First-principles data

We ran HSE06 ΔSCF on r2SCAN geometries on the point defect Va<sub>Te</sub> in cubic CdTe (charge 0, atom: Cd with 1 Cd at 2.82 Å and 3 Te at 2.99 to 3.14 Å, 2.0 Å from the defect) (remark: such values missed their lab check, which had only other elements) and found that its Cd 3d core-level shift relative to the perfect crystal is -0.27 eV.